According to r²SCAN+U, Cr2MoSiO6 in P1 has a mean Bader basin volume (Cr) of 8.6 Å³, a mean Bader basin volume (Mo) of 12.2 Å³, a mean Bader basin volume (Si) of 2.6 Å³ and a mean Bader basin volume (O) of 11.3 Å³.
According to r2SCAN, CaCuGe in P63/mmc has a mean Bader basin volume (Ca) of 14.1 Å³, a mean Bader basin volume (Cu) of 19.7 Å³ and a mean Bader basin volume (Ge) of 27.8 Å³.
According to r2SCAN, tetragonal In2AuHf3 in P4/mmm has a mean Bader basin volume (Hf) of 17.2 Å³, a mean Bader basin volume (Au) of 23.4 Å³ and a mean Bader basin volume (In) of 24.2 Å³.
At the r2SCAN level, rhombohedral Al2CuPt4Mg in R-3m shows a mean Bader basin volume (Mg) of 4.7 Å³, a mean Bader basin volume (Pt) of 22.2 Å³, a mean Bader basin volume (Cu) of 10.2 Å³ and a mean Bader basin volume (Al) of 5.1 Å³.